Simulation summary

1. amorphous In-Ga-Zn oxide (In:Ga:Zn = 1:1:2), Zn atom (neighbours O at 1.88, 1.92 and 1.97 Å; nearest metal In at 3.00 Å; 2.42 Å from the defect) at an O vacancy (charge +1; the missing O was bonded to 1 In and 2 Zn; nearest metals Zn at 1.9 Å, In at 2.0 Å, Zn at 2.4 Å, Zn at 2.8 Å and In at 3.4 Å): LAK on r²SCAN geometries (remark: a learned potential made the glass; this form is never the stable one in HSE06) Ns↑ − Ns↓ in the atom's PAW sphere 0.003 electrons, np↑ − np↓ within the atomic PAW sphere 0.006 electrons, d-orbital spin population in the atom's PAW sphere 0.009 electrons
2. diffusion of the Ru vacancy along the coincidence interface of RuAl(110) with Ta-terminated WC-type TaN(0001), 6:10 coincidence cell, rotation angle 24.7°, TaN strained by 1.6% and -0.5%: GGA-PBEsol (remark: the same calculation in r2SCAN missed its lab check; an idealized interface) activation energy for migration along [001] 2.12 eV, activation energy for migration along [11̄0] 2.12 eV, lowest-direction migration energy relative to bulk -0.07 eV, migration barrier in the easiest direction minus the bulk's, plus the segregation energy -0.38 eV
3. gas-phase ion-pair dissociation e⁻ + WOBr₂ → WOBr⁺ + Br⁻ + e⁻: ωB97M-V//ωB97X-D3(BJ) (remark: not checked against measurements; a ground state's spin is unsure) thermochemical threshold Eth(0 K) 9.18 eV
4. Ru(0001) (clean surface), (cyclopentadienyl)tris(dimethylamido)hafnium adsorbed on a full inhibitor layer of hexafluoroacetylacetone (enol) (bound by Hhfac → C5HO2F6* + ½ H2; 2.5 per nm²), simulation cell cross-section 1.57 nm²: transition-state theory on rev-vdW-DF2//r²SCAN+rVV10 (remark: not checked against measurements; with estimated vibrations) lg(k_des/s⁻¹), molecular desorption, T = 150 °C 12.1
5. the gas-phase reaction SiMe3(NMe2) → SiHMe3 + MeN=CH2: transition-state theory on CCSD(T)//PBE0-D3(BJ) (remark: not checked against measurements) log10 k∞ (s⁻¹) at 200 °C -25.3, log10 k∞ (s⁻¹) at 300 °C -18.6, log10 k∞ (s⁻¹) at 400 °C -13.9
6. Hf (hafnium) (P6₃/mmc), I2 stacking fault on (0001), 3% tensile strain normal to the plane, including the work done against the constant normal stress: r²SCAN (remark: not checked against measurements) fault energy per unit area 283 mJ/m²
7. alpha-quartz silica, O-site vacancy (V_O), charge +1, spin 1/2, about C1 symmetry, nucleus: O with 2 Si at 1.61 to 1.62 Å, 3.47 Å from the atom with the most spin: PBEsol on HSE06 geometries (remark: this charge is never the stable one) isotropic ¹⁷O hyperfine constant A_iso -3.86 MHz, ¹⁷O axial hyperfine parameter b with A∥ = a + 2b -0.42 MHz, ¹⁷O CQ -5.14 MHz, spin-up minus spin-down electron count in the atom's Voronoi cell 0.002 electrons
8. amorphous InGaZnO4 (cooled at 270 K/ps), In atom (neighbours O at 2.07, 2.13, 2.19, 2.20, 2.20 and 2.45 Å; nearest metal Zn at 2.93 Å; 4.3 Å from the defect) at interstitial H (charge 0; as H on metal; nearest metals Zn at 1.8 Å, Zn at 2.0 Å, In at 2.3 Å, Ga at 2.7 Å and Ga at 3.1 Å): LAK on r²SCAN geometries (remark: a learned potential made the glass; the isotropic part lacks core polarization; this form is never the stable one in HSE06) isotropic hyperfine interaction with the indium-115 nucleus -58.0 MHz, smallest-magnitude eigenvalue of the In-115 hyperfine matrix -53.2 MHz, intermediate-magnitude principal value of the ¹¹⁵In hyperfine tensor -60.0 MHz, principal ¹¹⁵In hyperfine coupling constant of greatest magnitude -60.8 MHz
9. 2L-WSe₂ on 1L-MoSe₂ (AbA CaC AbA stacking), atomic planes listed from the bottom, A/B/C for anions, layers strained to share one in-plane unit cell: LDA (remark: not checked against measurements) distance between neighboring atomic planes at the interface of layers 1 and 2 from the bottom 3.058 Å, distance between neighboring atomic planes at the interface of layers 2 and 3 from the bottom 3.086 Å
10. amorphous WO3 with 4.1 OH per nm² (a model of tungsten's native oxide), reaction HfCp(OMe)3 → Hf(C5H5)(OMe)2* + OMe* (HfCp(OMe)3 = (cyclopentadienyl)trimethoxohafnium), 1.46 nm² cell, gas at 10 Pa: transition-state theory on optB88-vdW//r²SCAN+rVV10 (remark: r2SCAN+rVV10 missed its lab check on sticking probabilities; a lower path may exist; a structure isn't fully relaxed; one patch of a glass that a learned potential made; other bonds change too; the adsorbed molecule has a nearly broken bond; the product can fall back, so it assumes a further step that takes 1 s; with estimated vibrations) log10(r_net / s⁻¹) per site at 150 °C, competing reactions neglected -2.9, log10(r_net / s⁻¹) per site at 250 °C, competing reactions neglected -3.1, log10(r_net / s⁻¹) per site at 350 °C, competing reactions neglected -5.6, log10(r_net / s⁻¹) per site at 450 °C, competing reactions neglected -7.4
11. VSi2 (P6222), free-standing 0.46 nm diameter [2-1-10] nanowire, 6 atoms per repeat, as V2Si4: RPBE on rescaled r²SCAN geometries (remark: its moments gain little, and may vanish with more k-points) largest local magnetic moment on any atom 1.45 μB, min. on-site moment μ_min (negative if antiparallel to μ_max) -1.45 μB, sum of local magnetic moments per 6-atom cell 0.00 μB
12. atomic F adsorbate on the Ir(111) slab, F coverage 1.7 atoms/nm², lowest-energy site: rev-vdW-DF2 maximum displacement of the host atoms 0.07 Å, lattice distortion energy of the host 0.06 eV
13. the gas-phase ion-pair formation e⁻ + PH3 → PH2⁺ + H⁻ + e⁻: PBE0-D3(BJ)//ωB97X-D3(BJ) (remark: not checked against measurements) thermochemical threshold Eth(0 K) 12.77 eV
14. neutral Al atom interacting with a second neutral Al atom in vacuum, most stable electronic state found: scalar-relativistic r²SCAN ε_HOMO(R = 0.35 Å) -5.62 eV, ε_HOMO(R = 0.4 Å) -6.05 eV, ε_HOMO(R = 0.45 Å) -6.42 eV, ε_HOMO(R = 0.5 Å) -6.92 eV, ε_HOMO(R = 0.6 Å) -5.91 eV, ε_HOMO(R = 0.7 Å) -5.64 eV
15. H-terminated Ge(111) (one H per surface Ge atom), etch step (*Ge)GeI3 → *GeI + GeI2(g) (GeI2 leaving), supercell cross-section 1.25 nm²: r²SCAN+rVV10 (remark: its k-points omit Γ, so the gap may be too wide) HOMO level of the slab before the etch step (E_vac = 0) -5.19 eV, lowest unoccupied level of the slab relative to the vacuum level before reaction -4.01 eV, highest occupied orbital energy ε_HOMO of the slab relative to E_vac (post-step, any volatile product removed) -4.95 eV, position of the slab's lowest empty electronic level after the step and loss of any gaseous product (vacuum level set to zero) -3.46 eV
16. wurtzite polymorph of ZnO, stress-free, single domain: GGA-PBEsol elastic stiffness constant C11 203 GPa, elastic stiffness constant C12 124 GPa, elastic stiffness constant C13 110 GPa, elastic stiffness constant C33 217 GPa, elastic stiffness constant C44 36 GPa
17. amorphous InGaZnO_x (In/Ga/Zn molar ratio 4/2/3), Ga atom (bonded to 4 O at 1.84 to 1.90 Å) (the higher in coupling of 2 such), quenched structure 1, no defects: LAK on r²SCAN geometries (remark: such values missed their lab check; a learned potential made the glass) nuclear quadrupole coupling constant C_Q of ⁷¹Ga -13.0 MHz
18. CH₃* → CH₂* + H* on Al/Ir-terminated IrAl(110): rev-vdW-DF2 (remark: this method missed its lab check) forward activation barrier from the adsorbed reactant 0.48 eV
19. aqueous conversion of [MoO₄]²⁻ to [MoO₃(C₉H₆NO)(OH)]²⁻ by uptake of one neutral C₉H₇NO molecule, ligand, in any protonation state: 8-hydroxyquinolinate: r²SCAN-D4/SMD//B3LYP-D4 with no outer waters (remark: not checked against measurements, and ωB97M-V/SMD's mean absolute error on binding constants is 8.1 log units) decimal logarithm of the equilibrium constant K at 25 °C -4.7
20. gas-phase ligand exchange MoH2Cp2 + BCl3 → MoHCp2Cl + BHCl2: ωB97M-V//ωB97X-D3(BJ) (remark: not checked against measurements) ΔrH(298 K) 13.1 kJ/mol, reaction Gibbs free energy (T = 100 °C, p = 1 bar) 8.6 kJ/mol, reaction Gibbs free energy (T = 200 °C, p = 1 bar) 7.8 kJ/mol, reaction Gibbs free energy (T = 300 °C, p = 1 bar) 7.0 kJ/mol, reaction Gibbs free energy (T = 400 °C, p = 1 bar) 6.3 kJ/mol
21. single gas-phase pair of neutral Zn and Nb atoms, most stable electronic state found: scalar-relativistic r²SCAN energy of the second-lowest electron configuration found relative to the lowest at r = 2.4 Å 0.01 eV, energy of the second-lowest electron configuration found relative to the lowest at r = 2.6 Å 0.04 eV
22. amorphous indium zinc oxide with an atomic In:Zn ratio of 2:1, O atom (bonded to 3 In and 1 Zn; 2.65 Å from the defect) at interstitial H (charge -1; as a hydroxyl; nearest metals Zn at 2.6 Å, In at 2.7 Å, In at 2.8 Å, Zn at 2.9 Å and In at 3.1 Å): r²SCAN (remark: not checked against measurements; a learned potential made the glass; it may ionize in a larger cell; metals trap two of the electrons, and in HSE06 such forms are almost never as stable as charge +1; without the cell's charged background, about 0.2 eV higher per unit of positive charge; with the core hole its sign may differ) initial-state O 1s core-level shift (CLS) from the mean O binding energy in the defect-free film -0.18 eV, initial-state O 1s core-level binding energy shift relative to the same atom in the defect-free structure -0.09 eV
23. Cu (copper) (Fm3̄m), Cu divacancy: r²SCAN (remark: this method missed its lab check on diffusion in compounds, but not in pure metals) diffusion energy barrier 0.52 eV, total diffusion activation energy (formation + migration) 2.79 eV
24. the gas-phase dissociative ionization e⁻ + GeCl2(NH2)2 → GeCl2(NH2) + NH2⁺ + 2 e⁻: PBE0-D3(BJ)//ωB97X-D3(BJ) (remark: not checked against measurements) thermochemical threshold Eth(0 K) 14.57 eV
25. Gd- and Ta-codoped o-HfO₂ (Pca2₁), Gd at 3.12% and Ta at 3.12% of the cation sublattice, mechanically free, single Hf₃₀GdTaO₆₄ SQS, monodomain, long axis as 1, polarization as 3, sign of P taken from the fluorite reference: LDA (remark: not checked against measurements) piezoelectric stress coefficient e33 -1.51 C/m², piezoelectric stress coefficient e31 -1.34 C/m², piezoelectric stress coefficient e32 -1.38 C/m², piezoelectric stress coefficient e15 -0.16 C/m², piezoelectric stress coefficient e24 0.73 C/m²
26. cubic aluminum arsenide, Be substitutional on Al (Be_Al), defects of charge -1 at 1 × 10²⁰ cm⁻³, no scattering by free electrons or holes: PBEsol (partly with r²SCAN force constants) + T-matrix and Boltzmann transport (remark: the same calculation in r2SCAN missed its lab check on dopants that give free carriers; the defect's scattering is probably a little low) phonon thermal conductivity at 300 K with defect-induced force-constant changes but no mass difference 63.2 W/m-K
27. bare InP(110) surface, Ga atom (in C2H6Ga; bonded to 2 C, and to P of the surface) of reacted GaMe3 (split into C2H6Ga (on P) and CH3 (on In)), surface concentration Γ = 0.68 nm⁻²: PBEsol ΔSCF on r²SCAN+rVV10 geometries (remark: not checked against measurements; other products may be lower) Ga 2p3/2 CLS (ref. Ga bound to 3 C in GaMe3 gas) -0.86 eV
28. amorphous HfO2 with 6.7 OH per nm², (cyclopentadienyl)tris(dimethylamido)hafnium adsorbed on a full inhibitor layer of (dimethylamino)trimethylsilane (bound by SiMe3(NMe2) + H* → SiC3H9* + C2H7N; 2.5 per nm²), less one molecule per cell,, 1.19 nm² cell: HSE06-D3(BJ)//r²SCAN+rVV10 (remark: not checked against measurements; one patch of a glass that a learned potential made) molecular E_ads, negative for exothermic adsorption -1.32 eV
29. NH₂/NH-terminated amorphous Si₃N₄ (4.3 NH₂/nm², 4.3 NH/nm²), HfCl4 adsorbed on a full inhibitor layer of benzenethiol (bound by PhSH + NH2* → C6H5S* + NH3; 3.4 per nm²), less one molecule per cell,, cell footprint 1.16 nm², gas pressure set to 10 Pa: transition-state theory on r²SCAN+rVV10 (remark: not checked against measurements; one patch of a glass that a learned potential made; the slab has a lower form; with estimated vibrations) common logarithm of the fraction of sites occupied by the intact molecule at equilibrium at 250 °C, disregarding reactions -1.6
30. Li₂IrIn (F4̄3m), r2SCAN-optimized geometry: r²SCAN resistivity–mean free path product, constant-λ approximation 11.5 ×10⁻¹⁶ Ω m²
31. the gas-phase dissociative ionization e⁻ + Cu(acac)(PF3) → Cu(acac) + PF3⁺ + 2 e⁻, acac: acetylacetonato: r²SCAN-D4//ωB97X-D3(BJ) (remark: not checked against measurements) thermochemical threshold Eth(0 K) 12.84 eV
32. gas-phase reaction SiMe2(OMe)2 + NH3 → SiMe(NH2)(OMe)2 + CH4: transition-state theory on ωB97M(2)//PBE0-D3(BJ) (remark: not checked against measurements; the barrier from the reactants' complex may be much higher) common logarithm of the pseudo-unimolecular rate constant in s⁻¹ at 200 °C with the co-reactant at 100 Pa -21.1, common logarithm of the pseudo-unimolecular rate constant in s⁻¹ at 300 °C with the co-reactant at 100 Pa -17.0, common logarithm of the pseudo-unimolecular rate constant in s⁻¹ at 400 °C with the co-reactant at 100 Pa -14.1